Calculated properties

1. CaYZn4 (space group Immm): r2SCAN calculated energy gap 0.00 eV